Computed values

Calculations on the (001) surface of alpha-cristobalite SiO2 [P41212] (10.6 Å film) with r2SCAN meta-GGA yield an electron affinity of 4.35 eV. Experimentally, SiO2 (amorphous) has an electron affinity of 0.9 eV (298 K).
With RPBE, we obtain for a neutral Mo vacancy (VMo) (site 1 of 2) in ordered W₀.₂₅Mo₀.₇₅N [P6̄m2] (32-atom cell, from the pure elements) (remark: doubtful: it includes the strain energy of another functional's geometry) a formation energy of 0.62 eV.
With DFT (PBEsol), we obtain for the (112̄0) surface of ordered In₀.₆Ga₀.₂Al₀.₂P [R3m] (6.1 Å film) an electron affinity of 4.83 eV.
Calculations on a neutral Cr vacancy (VCr) in CrO₃ [Ama2] (32-atom cell) with DFT-LDA yield a calculated gap between filled and empty levels of 0.192 eV.
Calculations on the (0001) surface of Au₃Sc [P6₃/mmc] (12.0 Å film) with r2SCAN meta-GGA (remark: doubtful) yield a density of states within about 0.2 eV of the Fermi level of 0.607 states/eV per atom.
Calculations on ordered Sn₀.₅Ge₀.₅ [Imm2] with DFT (PBEsol) (remark: doubtful: it relaxed to a cell whose proportions differ from the given one's by over 8%) yield a density of states within about 0.4 eV of the Fermi level of 0.102 states/eV per atom.
With DFT-LDA, we obtain for PbFe₂BaO₆ [P4/mmm] a density of states within about 0.4 eV of the Fermi level of 0.335 states/eV per atom, a spin polarisation near the Fermi level of -4.82 % and a largest spin moment on one atom of 2.705 μB.
With WC, we obtain for the (10-10) surface of AgNiSn2 [P-3m1] (7.2 Å film) (remark: doubtful: the k-mesh, or the interpolation on it, may be too coarse) a density of states within about 0.2 eV of the Fermi level of 0.661 states/eV per atom.
With r2SCAN meta-GGA, we obtain for a neutral native Ti interstitial (Tiᵢ) in TaTiBa₂O₆ [P4/mmm] (30-atom cell) a density of states within about 0.4 eV of the Fermi level of 0.280 states/eV per atom.
With r2SCAN+D3(BJ), we obtain for a sheet of TaVMoO8 a hole mass (harmonic mean over directions) of 4.615 m_e and an energy of mixing from V2MoO8 and Ta2MoO8 as such sheets of 6.615 meV/atom.
With PBEsol+D3(BJ), we obtain for ordered Ge₀.₂₅Si₀.₇₅O₂ [Cmmm] a calculated smallest direct gap of 3.602 eV.
With PET-OMat-S (machine-learned potential), we obtain for a neutral Sc-on-Sr antisite in SrSc2HfGe2 [I4mm] (30-atom cell, from the pure elements) a formation energy of -0.16 eV.
Calculations on a neutral K vacancy in K2PtCl4 [P4/mmm] (28-atom cell, from the pure elements) with BLYP yield a formation energy of 4.40 eV.
Calculations on a neutral Nb vacancy in HfNbC2 [P4/mmm] (32-atom cell, from the pure elements) with rev-vdW-DF2 (remark: doubtful: it includes the strain energy of another functional's geometry) yield a formation energy of 6.21 eV.
With DFT (PBE), we obtain for the (1 0 0) surface of ordered In₀.₈Ga₀.₂Sb [I4̄m2] (9.3 Å film) an ionization energy of 4.54 eV.
With DFT-LDA, we obtain for the (0 1 0) surface of V₂O₅ [Pmmn] (5.8 Å film) a mean distance to the nearest neighbour of 1.691 Å, a distance between the film's outermost nuclei of 4.336 Å and a shortest distance between two atoms of 1.602 Å.
Calculations on the (0 0 1) surface of sellaite (MgF₂) (7.7 Å film) with revTPSS yield an electron affinity of 1.57 eV.
Calculations on the (0001) surface of hcp Y [P6₃/mmc] (11.1 Å film) with DFT (PBEsol) yield a surface energy of 1.11 J/m².
With PET-OMAD-S (machine-learned potential), we obtain for ordered W₀.₅Mo₀.₅Te₂ [Pmn2₁] (remark: doubtful: it includes the strain energy of another functional's geometry) a formation energy of -0.16 eV per atom.
With PET-OMAD-S (machine-learned potential), we obtain for Au substituting for Zn in ZnSnAs2 [P-4m2] (1 in 8) a substitution energy of 0.96 eV.
Calculations on rock-salt BaO [Fm-3m] with r2SCAN+D3(BJ) (remark: doubtful: it includes the strain energy of another functional's geometry) yield a formation energy of -2.77 eV per atom. Measurements on BaO (Fm-3m) find a formation enthalpy of -548 kJ/mol (298.15 K).
Calculations on Pb at the Na position (PbNa) in Na₂Cs₂PBr [P4mm] (25% Pb) with r2SCAN meta-GGA (remark: doubtful) yield a calculated widest gap near the Fermi level of 0.566 eV.
Calculations on the (0 1 0) surface of ordered WGe₀.₅Si₁.₅ [Amm2] (9.1 Å film) with DFT (PBEsol) yield a density of states within about 0.2 eV of the Fermi level of 0.521 states/eV per atom.
Calculations on the (112̄0) surface of InBP₂ [R3m] (3.6 Å film) with DFT (PBEsol) yield an electron affinity of 4.23 eV.